DFT results

AgCs (Pm-3m) / GGA-PBE / volume 46.5 Å³ per atom
FeCsCl4 (I41/a) / GGA-PBE / E_f -1.32 eV atom⁻¹
Ba2Fe(CN)6 (P-3), compare: mixture / PBE against the same mixture / PBE energy relative to the mixture of competing phases 75 meV/atom
CrSrCl4 (I4/mcm) / r2SCAN+U+rVV10 / largest atomic magnetic moment 3.43 μ_B / spontaneous magnetization 0.00 T / energetic preference for ferromagnetism over the lowest-lying alternative ordering -7 meV per magnetic atom
AlLaBaO4 (I4mm), compare: structure / RPBE against the same structure / DFT-RPBE total energy minus that of the lower structure reported for this attempt 104 meV/atom
Tl2SeO4 (P-3m1) / r2SCAN+rVV10 / calculated direct band gap 3.36 eV
AlBePTe (Pmn21) / r2SCAN+rVV10 / net spin moment 0.00 μB per atom
Pb3C2O6F2 (Cm) / r2SCAN+rVV10 / volume 13.4 Å³ per atom